Formula  Symmetry  Functional  Computed band gap in the presence of spin-orbit coupling [eV]
Pt5GaSi  P4/mmm  DFT-r2SCAN  0.00